DFT results

monoclinic (P21/c) HfO2 with Al on 6.25% of the cation sites and compensating vacancies on 1.56% of the O sites, clamped to the polar phase's (111) plane at 0% biaxial strain, in its own lowest orientation, one quasi-random Hf30Al2O63 cell; GGA-PBEsol (remark: not checked against measurements; the monoclinic phase is strongly distorted); mean static permittivity (at fixed strain): 26.1; static permittivity normal to the film (at fixed strain, with its long axis at about 55° to the film's normal, its twofold axis at about 55° to the film's normal and the normal within its acute angle): 21.9; mean optical permittivity: 4.84; lowest principal static permittivity (at fixed strain): 16.2; middle principal static permittivity (at fixed strain): 24.3; highest principal static permittivity (at fixed strain): 37.6
yttrium–titanium co-doped tetragonal HfO2 (P42/nmc), on 6.25% and 3.12% of cation sites respectively, with 1.56% of O sites vacant as compensation, fully relaxed, single Hf29Y2TiO63 SQS; r2SCAN+rVV10 (remark: this method missed its lab check); mean static permittivity (at fixed strain): 38.4; lowest principal static permittivity (at fixed strain): 20.6; middle principal static permittivity (at fixed strain): 45.5; highest principal static permittivity (at fixed strain): 49.0
monoclinic P21/c HfO2 doped with 6.25% Ce on the cation sites, epitaxially strained to the (111) plane of the polar phase at -2% biaxial strain, in its own lowest-energy orientation, single Hf30Ce2O64 SQS; r2SCAN+rVV10 (remark: not checked against measurements; the monoclinic phase is strongly distorted); mean static permittivity (at fixed strain): 22.8; static permittivity normal to the film (at fixed strain, with its long axis at about 55° to the film's normal, its twofold axis at about 55° to the film's normal and the normal within its acute angle): 22.0; mean optical permittivity: 4.71; lowest principal static permittivity (at fixed strain): 15.9; middle principal static permittivity (at fixed strain): 21.5; highest principal static permittivity (at fixed strain): 31.0
monoclinic ZrO2 (P21/c) alloyed with Y and Nb at 6.25% and 6.25% of the metal sites, respectively, fully relaxed, single Zr28Y2Nb2O64 SQS; DFT-LDA; mean static permittivity (at fixed strain): 20.2; lowest principal static permittivity (at fixed strain): 16.3; middle principal static permittivity (at fixed strain): 21.2; highest principal static permittivity (at fixed strain): 23.1
Hf0.5Zr0.5O2 with the monoclinic P21/c structure, Er acceptors on 6.25% of the cation sublattice, O-site vacancies (1.56%) providing charge compensation, epitaxially strained to the (001) plane of the polar phase at +2% biaxial strain, in its own lowest-energy orientation, single Hf15Zr15Er2O63 SQS; GGA-PBEsol (remark: not checked against measurements); mean static permittivity (at fixed strain): 18.9; static permittivity normal to the film (at fixed strain, with its long axis in the film's plane and its twofold axis in the film's plane): 21.2; mean optical permittivity: 5.02; lowest principal static permittivity (at fixed strain): 16.3; middle principal static permittivity (at fixed strain): 19.2; highest principal static permittivity (at fixed strain): 21.3
Ba-substituted perovskite SrTiO3 (3 Ba on Sr sites per 4 formula units), lowest arrangement found, (110) film clamped to the lattice of SrRuO3, space group Pmm2, pseudocubic axes a ≤ b, single domain at 0 K and fixed strain; r2SCAN+rVV10 with PBEsol's Born charges and ε∞ (remark: this method missed its lab check; for one orientation of the dopants; the cell is polar, so this may be a frozen ferroelectric's response; omits the quantum motion that keeps real SrTiO3 non-polar); mean static permittivity: 116; static permittivity normal to the film: 46.4; static permittivity along a: 55.1; static permittivity along b: 55.1; static permittivity along c: 238
ZrO2 with the monoclinic P21/c structure, Mg acceptors on 9.38% of the cation sublattice, O-site vacancies (4.69%) providing charge compensation, fully relaxed, single Zr29Mg3O61 SQS; r²SCAN; mean static permittivity (at fixed strain): 18.8; lowest principal static permittivity (at fixed strain): 16.5; middle principal static permittivity (at fixed strain): 19.2; highest principal static permittivity (at fixed strain): 20.7
SrSnO3 (perovskite), single-domain (110) film, -2% biaxial epitaxial strain, Pnma, apc ≤ bpc, at 0 K and constant strain; r2SCAN+rVV10 with PBEsol's Born charges and ε∞ (remark: not checked against measurements); mean static permittivity: 14.2; static permittivity normal to the film: 15.9; static permittivity along a: 14.6; static permittivity along b: 14.6; static permittivity along c: 13.4